Formula; Symmetry; Method; Remark; Result
orthorhombic TaZrB4; #71; optB88-vdW; -; mean density of states in a window of roughly ±0.2 eV centred on EF 0.242 states/eV per atom
BaCaZn; I4mm; PBEsol+SOC; doubtful: it includes the strain energy of another functional's geometry; formation enthalpy -0.1 eV atom⁻¹
orthorhombic ordered Ca2Si0.5Ge0.5O4; #22; HSE06; -; "mass per unit volume 3.392 g/cm^3; mean distance to the closest neighbouring atom 1.872 Å; lattice constant a 6.243 Å; b-axis length 9.991 Å; c 12.21 Å; average distance from Ca to its 6 nearest neighbors 2.391 Å"
tetragonal Cd2AsI; #122; HISS; -; lowest zone-center optical phonon frequency (negative if imaginary) 30.09 cm^-1